At the DFT-PBEsol level, the (11-20) surface of Co5Cu (space group P-6m2) (3.7 Å film) (remark: doubtful) shows a spin polarization near EF of -69.15 %.

At the DFT (r2SCAN) level, a neutral La interstitial in LaAu₄AgGa₂ (space group No. 166) (32 atoms per supercell) shows a largest atomic shift in the host crystal of 1.338 angstrom.